## Pb<sub>3</sub>S<sub>2</sub>Se in Immm, orthorhombic
PBEsol results
lowest q = 0 optical phonon frequency ν<sub>opt</sub> (minus sign if imaginary): 35.80 cm⁻¹

## CdHgZnTe<sub>3</sub> in Imm2, orthorhombic
Stillinger-Weber (force field) results
lowest q = 0 optical phonon frequency ν<sub>opt</sub> (minus sign if imaginary): 48.48 cm⁻¹